Formula & Symmetry & Case & Method & Remark & Lowest zone-centre optic mode frequency (negative when imaginary) [cm⁻¹] \\
\hline
AgHg₂GaS₄ & I-42m & - & DFT (PBEsol) & - & 28.22 \\
Au₂CuGe₄ & R-3m & - & DFT (PBEsol) & - & 27.76 \\
NbNi₂Si₂ & I4/mmm & - & DFT (PBEsol) & - & 161.2 \\
ScPt₂Zn₂ & P4/mmm & - & DFT (r2SCAN) & - & 66.52 \\
Ba2MnGa2O6 & R-3m & - & SevenNet-l3i5 (machine-learned potential) & - & -113.4 \\
tungsten(IV) sulfide (WS₂) & - & 2D sheet, in-plane εxx = εyy = +1% & DFT (LDA) & - & 297.4 \\
C₈H₂₈F₁₀N₄O₂Ti₂ & P2₁/c & at p = 2.5 GPa & DFT (PBEsol) & not the ground state & 44.54 \\
Li2SnBr6 & P-31m & - & MACE-MPA-0+D3(BJ) (machine-learned potential) & - & 63.23 \\